First-principles data

According to r2SCAN, In5AuRh4 in #123 has a resistivity times mean free path along worst axis of 17.1 ×10⁻¹⁶ Ω m².
According to r2SCAN, LiBaAgSiS4 in I-4 has an electron mass (in the ab plane) of 0.53 m_e and an electron mass (along c) of 0.43 m_e.
According to r²SCAN+rVV10, C10H5F5Fe in #11 has a mean electron effective mass of 2.50 electron masses.
According to r2SCAN, Mo2BiAgO8 in #82 has a mean electron effective mass of 1.70 electron masses.
At the r²SCAN+rVV10 level, RbK5Cl6 in C2/m shows an energy above hull of 4 meV/atom, a cohesive energy of 3.39 eV/atom and a density of 2.20 g/cm³.
According to r2SCAN, SrCa2FeH8 in P-3m1 has a hole mass (in the ab plane) of 35 m_e and a hole mass (along c) of 12 m_e.
According to r²SCAN+rVV10, InZrTe2 in P-3m1 has a resistivity times mean free path along worst axis of 39.2 ×10⁻¹⁶ Ω m².
At the r2SCAN level, In2Mg in #63 shows an interband ε2 (3 eV) of 3.6 and an interband ε2 (5 eV) of 0.80.